First-principles data

* a-In-Ga-O (cation ratio In:Ga = 1:5), O atom (neighbours Ga at 1.84 Å (which has 5 O), Ga at 1.96 Å (5 O), Ga at 1.98 Å (5 O), Ga at 2.21 Å (5 O)), defect-free, quenched sample 8, 1 eV broadening, energy scale calibrated to ZnO's measured peak: LAK with a full core hole on r²SCAN geometries (remark: such values missed their lab check; a learned potential made the glass) onset energy of the oxygen K-edge NEXAFS spectrum at the 0.25 Mb level 532.91 eV, O K-edge XAS intensity-weighted average energy (IWAE, 528–548 eV) 539.35 eV, E_peak (O K-edge XAS, peak 1 of 3) 534.5 eV, O K-edge photoabsorption peak location (no. 2 of 3) 539.7 eV, O K-edge photoabsorption peak location (no. 3 of 3) 541.9 eV
* Ir (Fm-3m, no. 225), Cl-O pair (Cl off-centre on a vacant Ir site and O off-centre on a vacant Ir site), 108-site supercell, 2.69 Å apart, on lattice sites 2.72 Å apart, sharing no host neighbours, Cl beside 4 Ir, O beside 3 Ir: r2SCAN meta-GGA (remark: this method missed its lab check on indium's pairs in Cu and Ag; may include binding to the vacancies beside the guests; the interaction reaches far, so further shells and periodic images may matter) binding energy (positive for attraction) 1.935 eV